First-principles data

cubic Pd in Fm-3m, no. 225, under (111)[-1-12] shear, all other stress components relaxed / DFT-r2SCAN (remark: a lower, probably false magnetic state was set aside; past the first instability in r2SCAN) / true shear stress (at 23.6% shear strain) 6.36 GPa / true shear stress (at 24.5% shear strain) 6.42 GPa / true shear stress (at 25.4% shear strain) 6.47 GPa / true shear stress (at 26.2% shear strain) 6.49 GPa / true shear stress (at 28% shear strain) 6.47 GPa / true shear stress (at 31.5% shear strain) 6.27 GPa
orthorhombic Si2N2O in Cmc21, no. 36, sinoite-type, c < b < a setting, (001)[110] shear, all other stress components relaxed / DFT-PBEsol / true shear stress (at 21% shear strain) 13.6 GPa / true shear stress (at 24.5% shear strain) 15.5 GPa / true shear stress (at 26.2% shear strain) 16.2 GPa / true shear stress (at 28% shear strain) 16.6 GPa
cubic CdTe in F-43m, no. 216, under (110)[1-10] shear, all other stress components relaxed / DFT-PBEsol / true shear stress (at 1.4% shear strain) 0.12 GPa / true shear stress (at 3.5% shear strain) 0.30 GPa / true shear stress (at 7% shear strain) 0.59 GPa / true shear stress (at 10.5% shear strain) 0.86 GPa / true shear stress (at 14% shear strain) 1.10 GPa / true shear stress (at 17.5% shear strain) 1.32 GPa
hexagonal WSe2 in P63/mmc, no. 194, polytype 2H, shear plane (0001), shear direction [1-100], other σij = 0 / rev-vdW-DF2 / true shear stress (at 1.4% shear strain) 0.19 GPa / true shear stress (at 3.5% shear strain) 0.42 GPa / true shear stress (at 4.4% shear strain) 0.47 GPa / true shear stress (at 5.2% shear strain) 0.50 GPa / true shear stress (at 6.1% shear strain) 0.49 GPa / true shear stress (at 7% shear strain) 0.42 GPa
Ti2AlN in P63/mmc, MAX-phase structure, in shear on (0001) along [1-100], other stresses relaxed / DFT-r2SCAN / true shear stress (at 13.1% shear strain) 12.6 GPa / true shear stress (at 13.6% shear strain) 12.5 GPa / true shear stress (at 14% shear strain) 12.1 GPa
cubic RhAl in Pm-3m, no. 221, under (110)[001] shear, all other stress components relaxed / DFT-PBEsol / true shear stress (at 1.4% shear strain) 1.69 GPa / true shear stress (at 3.5% shear strain) 4.16 GPa / true shear stress (at 7% shear strain) 7.91 GPa / true shear stress (at 10.5% shear strain) 11.2 GPa / true shear stress (at 14% shear strain) 13.7 GPa / true shear stress (at 17.5% shear strain) 15.4 GPa
cubic PtAl2 in Fm-3m, no. 225, C1 fluorite lattice, fully relaxed shear along [110] on the (001) plane / RPBE (remark: past the first instability in r2SCAN) / true shear stress (at 10.5% shear strain) 4.36 GPa / true shear stress (at 14% shear strain) 5.56 GPa / true shear stress (at 17.5% shear strain) 6.43 GPa / true shear stress (at 21% shear strain) 6.90 GPa / true shear stress (at 24.5% shear strain) 7.61 GPa / true shear stress (at 28% shear strain) 8.34 GPa